When the (110) surface of RuRhPt2Al4 [P4mm] (film thickness 4.3 Å) is calculated with HSE06, the calculated VBM–CBM gap is 0.00 eV.
We ran PBEsol on Zr2Ta2Rh [I4/mmm] and found that its calculated VBM–CBM gap is 0.00 eV.
We ran r2SCAN+rVV10 on Nb2CSe2 [R-3m] and found that its calculated VBM–CBM gap is 0.00 eV.
When TaNb3Cr3 [P6mm] is calculated with HSE06, the calculated VBM–CBM gap is 0.00 eV.